Calculated properties

* clean Si0.5Ge0.5(100)-p(2×2) with buckled dimers, C atom (in C2H5; bonded to 2 H and C, and to Si of the surface) of reacted GaEt3 (split into C4H10Ga (on Ge) and C2H5 (on Si)), adsorption density 0.82 nm⁻²: r2SCAN ΔSCF on r2SCAN+rVV10 geometries (remark: not checked against measurements; one random arrangement of the alloy; other products may be lower) C 1s BE shift from C bonded to 2 H, C and Ga in gaseous GaEt3 -0.63 eV, initial-state C 1s core-level binding-energy shift relative to C bonded to 2 H, C and Ga in GaEt3(g) 1.06 eV, final-state (screening) part of the C 1s shift (relative to C bonded to 2 H, C and Ga in gaseous GaEt3) -1.69 eV
* low-cristobalite SiO2 (101) facet carrying trimethylsilyloxy groups at 2.4/nm² and OH at 2.4/nm², C atom (in a molecule with no bond to the surface; bonded to 2 O and C) of intact adsorbed EtCOOH, adsorption density 0.61 nm⁻²: r2SCAN ΔSCF on r2SCAN+rVV10 geometries (remark: not checked against measurements; one of several forms of this termination; at best metastable, as a reacted form is lower; less sure, as electrons probably drifted into a level that the hole pulls down) core-level C 1s binding-energy shift relative to C bonded to 2 O and C in gaseous EtCOOH -1.01 eV, final-state (screening) part of the C 1s shift (relative to C bonded to 2 O and C in gaseous EtCOOH) -1.12 eV
* bare Ru(0001), C atom (in C7H9; bonded to 3 C, and to Ru of the surface) of the adsorbed product of the step Ru(EtCp)2 → Ru(EtCp)* + EtCp*, coverage 0.99 per nm²: PBEsol ΔSCF on r2SCAN+rVV10 geometries (remark: not checked against measurements; the product may have lower forms) core-level C 1s binding-energy shift (relative to C bonded to 3 C and Ru in gaseous Ru(EtCp)2, after adding the adsorbate-free surface's work function) -0.17 eV
* clean In0.5Ga0.5As(110), C atom (bonded to H and 2 O) of intact adsorbed HCOOH, adsorption density 0.69 nm⁻²: r2SCAN ΔSCF on r2SCAN+rVV10 geometries (remark: not checked against measurements; the alloy is an ordered stand-in; less sure, as electrons probably drifted into a level that the hole pulls down) C 1s core-level shift relative to C bonded to H and 2 O in gas-phase HCOOH -2.43 eV, carbon 1s shift, final-state (screening) part, relative to C bonded to H and 2 O in gaseous HCOOH -3.90 eV
* bare (111)-oriented aluminum surface, C atom (bonded to O and 2 C) of intact adsorbed hexafluoroacetylacetone (enol), adsorption density 0.91 nm⁻²: r2SCAN ΔSCF on r2SCAN+rVV10 geometries (remark: not checked against measurements) core-level C 1s binding-energy shift (relative to C bonded to O and 2 C in gaseous Hhfac, 1.23, 1.43 and 1.54 Å from its heavy neighbours, after adding the adsorbate-free surface's work function) -4.30 eV, initial-state part of the C 1s shift (relative to C bonded to O and 2 C in gaseous Hhfac, 1.23, 1.43 and 1.54 Å from its heavy neighbours, after adding the adsorbate-free surface's work function) -1.56 eV, final-state (screening) part of the C 1s shift (relative to C bonded to O and 2 C in gaseous Hhfac, 1.23, 1.43 and 1.54 Å from its heavy neighbours, after adding the adsorbate-free surface's work function) -2.74 eV
* bare (0001)-oriented cobalt surface, C atom (bonded to H, 2 C and Co; one of 2 alike) of intact adsorbed CoCp2, adsorption density 1.19 nm⁻²: r2SCAN ΔSCF on r2SCAN+rVV10 geometries (remark: not checked against measurements; partly dissociated, with a bond stretched by over 18%; at best metastable, as a reacted form is lower) XPS chemical shift of C 1s vs. C bonded to 4 H in CH4(g) (adsorbate-free surface work function added) -1.74 eV, initial-state C 1s binding energy shift (vs. C bound to 4 H in gaseous CH4, work function of the adsorbate-free surface added) 2.21 eV, final-state (FS) term of the C 1s CLS (ref. C bound to 4 H in CH4 gas, adsorbate-free surface WF added) -3.95 eV
* bare Cu(111), C atom (bonded to O and Co, and to Cu of the surface; one of 2 alike) of intact adsorbed Co(CO)3(NO), coverage 1.14 per nm²: r2SCAN ΔSCF on r2SCAN+rVV10 geometries (remark: not checked against measurements) C 1s BE shift (adsorbate-free surface WF added, ref. C bound to O and Co in Co(CO)3(NO) gas) -2.91 eV, initial-state part of the C 1s shift (relative to C bonded to O and Co in gaseous Co(CO)3(NO), after adding the adsorbate-free surface's work function) -0.03 eV, final-state (screening) part of the C 1s shift (relative to C bonded to O and Co in gaseous Co(CO)3(NO), after adding the adsorbate-free surface's work function) -2.88 eV
* Ir(111) with one fcc-bound O atom per four top-layer Ir atoms (2×2 periodicity), C atom (in C7H9Ru; bonded to 3 H and C) of the adsorbed product of the step Ru(EtCp)2 → Ru(EtCp)* + EtCp*, adsorption density 0.98 nm⁻²: r2SCAN ΔSCF on r2SCAN+rVV10 geometries (remark: not checked against measurements; the product may have lower forms) core-level C 1s binding-energy shift (relative to C bonded to 3 H and C in gaseous Ru(EtCp)2, after adding the adsorbate-free surface's work function) 0.12 eV, initial-state part of the C 1s shift (relative to C bonded to 3 H and C in gaseous Ru(EtCp)2, after adding the adsorbate-free surface's work function) 1.68 eV, final-state (screening) part of the C 1s shift (relative to C bonded to 3 H and C in gaseous Ru(EtCp)2, after adding the adsorbate-free surface's work function) -1.56 eV
* clean (100) surface of silicon with p(2×2) ordering of buckled dimers, C atom (bonded to H and 2 C; one of 2 alike) of intact adsorbed benzotriazole, adsorption density 0.85 nm⁻²: PBEsol ΔSCF on r2SCAN+rVV10 geometries (remark: not checked against measurements; less sure, as electrons probably drifted into a level that the hole pulls down) core-level C 1s binding-energy shift (relative to C bonded to H and 2 C in gaseous benzotriazole, a mean over 2 such atoms) -0.65 eV
* cubic BAs [F-43m, cubic], C_As-As_B associate, charge -1, atom: C with 3 B at 1.63 to 1.68 Å and 1 As at 2.16 Å, part of the defect: HSE06 ΔSCF on r2SCAN geometries (remark: such values missed their lab check; one k-point can split like atoms by about 0.3 eV; less sure, as charge may have moved towards the hole) ΔEB(C 1s) relative to C_As (q = -1) -0.97 eV
* bare non-crystalline Al2O3, C atom (bonded to H and 2 C; one of 5 alike) of intact adsorbed aniline, adsorption density 0.90 nm⁻²: HSE06 ΔSCF on r2SCAN+rVV10 geometries (remark: not checked against measurements; one small patch, and a learned potential made the glass) core-electron binding-energy shift of C 1s relative to C bonded to H and 2 C in aniline vapour, averaged over 5 such atoms 0.95 eV
* bare monoclinic-phase HfO2 (-111) substrate, C atom (in C12H10Co2O6; bonded to 3 C and Co) of reacted dicobalt hexacarbonyl tert-butylacetylene (rearranged), adsorption density 0.76 nm⁻²: HSE06 ΔSCF on r2SCAN+rVV10 geometries (remark: not checked against measurements; other products may be lower; less sure, as electrons probably drifted into a level that the hole pulls down) core-level C 1s binding-energy shift (relative to C bonded to 2 C and 2 Co in gaseous CCTBA) 0.17 eV
* hydroxylated anatase TiO2 (001) facet with 4.7 singly coordinated OH groups per nm², C atom (in C11H24HfN3; bonded to 3 H and N; one of 6 alike) of reacted HfCp(NMe2)3 (turned into C11H24HfN3 (with H from the slab, on O)), adsorption density 0.78 nm⁻²: r2SCAN ΔSCF on r2SCAN+rVV10 geometries (remark: not checked against measurements; the real surface's full reconstruction is left out; other products may be lower) C 1s CLS (reference: C bonded to 3 H and 1 N in CpHf(NMe2)3 gas) -0.17 eV, initial-state term of the carbon 1s core-level shift (CLS), taking carbon bonded to 3 H and N in an isolated (C₅H₅)Hf[N(CH₃)₂]₃ molecule as zero 0.67 eV
* adsorbate-free cubic-phase TaN(100) with structural distortion, C atom (bonded to 2 H, C and Ga, and to Ta of the surface) of intact adsorbed GaEt3, adsorption density 0.65 nm⁻²: r2SCAN ΔSCF on r2SCAN+rVV10 geometries (remark: not checked against measurements; the thin slab distorts; the surface is metastable, as it has a lower form; the slab is probably too thin, so it may be 0.4 eV off) core-level C 1s binding-energy shift (relative to C bonded to 2 H, C and Ga in gaseous GaEt3, after adding the adsorbate-free surface's work function) -1.61 eV, initial-state part of the C 1s shift (relative to C bonded to 2 H, C and Ga in gaseous GaEt3, after adding the adsorbate-free surface's work function) 0.54 eV, final-state (screening) part of the C 1s shift (relative to C bonded to 2 H, C and Ga in gaseous GaEt3, after adding the adsorbate-free surface's work function) -2.15 eV
* gaseous acetic acid (AcOH), C atom (bonded to 2 O and C), gas phase, single molecule: CCSD(T) with a fixed core hole on r2SCAN+rVV10 geometries C 1s binding energy shift relative to C bonded to 4 H in gas-phase CH4 4.56 eV
* bare C54-phase TiSi2(001), C atom (bonded to 3 H and N; C-N 1.45 Å; one of 4 alike) of intact adsorbed Sn(NMe2)4, adsorption density 0.64 nm⁻²: PBEsol ΔSCF on r2SCAN+rVV10 geometries (remark: not checked against measurements; the thin slab distorts; the surface is metastable, as it has a lower form; partly dissociated, with a bond stretched by over 18%; at best metastable, as a reacted form is lower; the hole is probably overscreened in this small cell; a charge-transfer final state, so the main line may lie higher) work-function-corrected C 1s binding energy shift (adsorbate-free surface Φ added) from C bonded to 3 H and N in tetrakis(dimethylamido)tin(IV) vapour -1.30 eV